Computed values

Compound & Space group & Case & Functional & Volume [Å³ per atom] \\
\hline
rhombohedral Pb6SnS7 & R-3 & -1% [11-20] uniaxial strain & GGA-PBEsol & 25.3 \\